First-principles data

* CNbSnTi (P-6m2, no. 187): HSE06 hybrid DFT V/N 15.1 Å³ per atom